Task: estimate the RPBE result for the (11-20) surface of Fe2Si [P-3m1] (slab: large).
Answer: ΔE_COOH* (RPBE) -0.76 eV, ΔE_HCOO* (RPBE) -1.21 eV and E_ads(COOH) − E_ads(HCOO) (RPBE) 0.455 eV